[rVV10] Mo3 S1 Se5 (No. 156): bulk modulus = 48 GPa
[r²SCAN] Ag1 Ga2 Ge1 (No. 123) (remark: doubtful: it relaxed to a cell whose proportions differ from the given one's by over 8%): bulk modulus = 74 GPa
[PET-OMat-S (machine-learned potential)] Pt2Mg3In (Pn-3m): bulk modulus = 76 GPa
[r²SCAN] Mn3 Si1 (No. 223) (remark: doubtful: the run may have ended in a false, metastable or unconverged electronic or spin state): bulk modulus = 290 GPa
[MACE-MPA-0 (machine-learned potential)] As1 Ni1 Zn1 (No. 216): bulk modulus = 109 GPa
[PET-OMat-S (machine-learned potential)] Ir1 Mg1 Zn1 (No. 74): bulk modulus = 126 GPa
[MACE-MPA-0 (machine-learned potential)] As2 B5 P2 Sb1 (No. 160): bulk modulus = 151 GPa
[GGA-PBEsol] Al1 Ge5 Ni4 Pt2 (No. 139): bulk modulus = 158 GPa
[GGA-PBEsol] Ge1 In1 N2 Ta4 (No. 187): bulk modulus = 206 GPa
[GGA-PBEsol] Ru3LiSi2 (P4/mmm): bulk modulus = 174 GPa
[r2SCAN+rVV10] S1 Te5 Ti3 (No. 156): bulk modulus = 31 GPa
[GGA-PBEsol] Be1 Hg1 Te4 Zn2 (No. 111): bulk modulus = 50 GPa
[GGA-PBEsol] As2 P1 S3 Sc6 (No. 12): bulk modulus = 100 GPa
[GGA-PBEsol] Ir2 Pd3 Ru1 Zn6 (No. 65): bulk modulus = 195 GPa
[HSE] ordered MgAl1.5In1.5 (No. 21): bulk modulus = 51 GPa
[r²SCAN] In2 O1 Y6 (No. 225): bulk modulus = 65 GPa
[GGA-PBEsol] Cs2KNaOI2 (Immm): bulk modulus = 14 GPa
[rVV10] Ag1 B1 O2 (No. 15): bulk modulus = 84 GPa
[PET-OMat-S (machine-learned potential)] Ag1 I5 Li4 (No. 160): bulk modulus = 16 GPa
[SevenNet-l3i5 (machine-learned potential)] Al4 Ga1 N3 P2 (No. 5): bulk modulus = 104 GPa
[SevenNet-0 (machine-learned potential)] ordered In0.6Ga0.4As0.4P0.6 (No. 160): bulk modulus = 52 GPa
[r²SCAN] Cl1 I5 In2 Pb1 (No. 1): bulk modulus = 10 GPa
[PET-MAD-S 1.6 (machine-learned potential)] ordered Sc0.25In0.5Al0.25N (No. 65): bulk modulus = 213 GPa
[GGA-PBEsol] Cd2BrCl5 (C2): bulk modulus = 2 GPa